DFT results

We ran PBEsol on the (11-20) surface of KLuF4 (R-3m) (5.9 Å film) and found that its conduction band minimum below the vacuum level is 2.03 eV.
We ran PET-OMat-S (machine-learned potential) on the (11-20) face of InGaZnO4 (R3m) (6.6 Å thick film) and found that its E_surf is 0.95 J/m².
We ran PBE+D3 on an isolated sheet of Janus SnSSe (1L) and found that its CBM effective mass is 0.35 m₀.
We ran Tersoff (force field) on Si3Ge (P-4m2) and found that its average volume per atom is 20.6 Å^3/atom.
When a neutral Sn-on-S antisite in a sheet of SnS2 (36 atoms per supercell) is calculated with PBEsol, the z_max − z_min of the atomic positions is 3.683 Å, the average outward movement of the atoms coordinating the defect site is 0.072 Å and the maximum host-atom displacement is 0.180 Å.
We ran LDA on C15 YAl2 and found that its density of states N(E) averaged over approximately E_F ± 0.4 eV is 0.516 states/eV per atom.
We ran MACE-MPA-0 (machine-learned potential) on a P substitutional on S in Zn2SeS (P-4m2) (1 in every 8 substituted) and found that its substitution energy E_sub is 1.38 eV.
When the (11-20) face of CdZnSe2 (R3m) (10.3 Å thick film) is calculated with PBE+D3(BJ), the conduction band minimum below the vacuum level is 4.13 eV.
When an As substitutional on Si (site 7 of 8) in HfTi3Si4 (Pm) (x_As = 6.25%) is calculated with PBEsol, the lattice parameter a is 6.555 Å, the lattice parameter b is 3.668 Å, the c-axis lattice parameter is 10.07 Å, the ⟨d⟩ from the doped site to its 9 NNs is 2.607 Å and the atomic volume change ΔΩ/Ω_0 is 0.352 %.
When Fe3Ag (Pm-3m) is calculated with PBEsol, the net magnetic moment μ is 1.88 μB/atom.
We ran PBEsol on the (100) face of rutile IrO2 (4.5 Å thick film) and found that its E_surf is 2.13 J/m².
When the (001) face of TaW6 (C2/m) (14.0 Å thick film) is calculated with r2SCAN, the calculated E_g is 0.00 eV.
We ran PBEsol on the (100) face of ZnSnO3 (C2/m) (12.6 Å thick film) and found that its ionization energy is 6.17 eV.
We ran PBE on Al5GaP6 (P31m) and found that its ρ is 2.590 g/cm³, its average nearest-neighbor distance ⟨d_NN⟩ is 2.381 Å, its lattice parameter a is 6.730 Å, its c-axis lattice parameter is 6.383 Å, its average nearest-neighbor distance around Ga (CN = 4) is 2.389 Å and its average nearest-neighbor distance around Al (CN = 4) is 2.383 Å.
We ran PBEsol on Sn2CGe (P3m1) and found that its density of states N(E) averaged over approximately E_F ± 0.2 eV is 0.235 states/eV per atom and its mean Fermi speed is 3.916 10⁵ m/s.
We ran HSE06@PBE on the (001) surface of rock-salt PbS (Fm-3m) (11.7 Å film) and found that its calculated direct gap E_g,dir is 1.544 eV. In the lab, bulk PbS (rocksalt, Fm-3m) shows a smallest direct gap of 0.41 eV (300 K, direct).